Calculated properties

- LuLi2GaS4 in #82: r2SCAN energy of formation -1.5 eV/atom
- Hf2ZrN in #65: HSE06 energy of formation -1.0 eV/atom
- Zr2CdN in #63: optB88-vdW (remark: doubtful: it includes the strain energy of another functional's geometry) energy of formation -1.1 eV/atom
- Cs5AuI4 in #139: r2SCAN energy of formation -1.6 eV/atom